thermal ALD of Ir on Ir(100) from Ir(cod)Cp, then O3, doses: 10 Pa for 2 s then 100 Pa for 10 s, with 5 s purges, cod: 1,5-cyclooctadiene by a mean-field microkinetic model on r2SCAN+rVV10//rev-vdW-DF2 (worse than guessing on published processes) (remark: this model missed its lab check; the model has no sink for the precursor's carbon, so any that stays limits growth; no sign that the precursor is stable) => atomic layer deposition window, upper temperature (scanned 50–400 °C) 400 °C